formula; functional; remark; surface exchange rate per path for the adatom at 400 °C [s⁻¹]
isolated Mo adatom on Al(111) whose top layer contains Si at a fraction of 1/4; transition-state theory on r2SCAN+rVV10; "not checked against measurements; the adatom is metastable, as it's lower once it enters or rearranges the surface; the added element's arrangement is assumed; the prefactor is assumed, and may be tenfold off; only a scale, as the barrier is under 3 kT"; 5.5e+11